First-principles data

NiAs-type cobalt(II) sulfide(10-10) surface [P6<sub>3</sub>/mmc, no. 194], 8.6 Å film; r2SCAN+rVV10; D(E) averaged from about 0.2 eV below to about 0.2 eV above E<sub>F</sub> 0.822 states/eV per atom
Ba3SiO5 [I4/mcm]; GW (G0W0 from r2SCAN); calculated max. energy gap near E<sub>F</sub> 5.072 eV; calculated HOMO-LUMO energy gap ΔE<sub>HL</sub> 5.072 eV